With DFT-PBE, we obtain for Be2TeSe in P-4m2, No. 115 (remark: doubtful: it includes the strain energy of another functional's geometry) an energy of mixing ΔE_mix (reference states: BeTe and BeSe, both in space group F-43m) of 38.37 meV/atom. With DFT-PBE, we obtain for Be4TeSe3 in P-43m, No. 215 (remark: doubtful: it includes the strain energy of another functional's geometry) an energy of mixing ΔE_mix (reference states: BeTe and BeSe, both in space group F-43m) of 31.00 meV/atom. Calculations on Be4Te3Se in P-43m, No. 215 with PBE+D3(BJ)+SOC yield an energy of mixing ΔE_mix (reference states: BeTe and BeSe, both in space group F-43m) of 25.53 meV/atom.